Computed values

Compound & Space group & System & Theory & Remark & Franck–Condon relaxation energy in charge state 0 after a vertical transition from charge state +1 [eV] & Huang–Rhys factor for lattice relaxation after the charge-state change +1 → 0, evaluated in charge state 0 \\
\hline
diamond cubic elemental silicon & Fd-3m & Si$_\text{i}$–B$_\text{Si}$ center, net magnetization 0 μB (q = +1), 1 μB (q = 0) & HISS & one charge is never the lowest (negative U); from an extrapolated curve; such values missed their lab check & 0.84 & 36 \\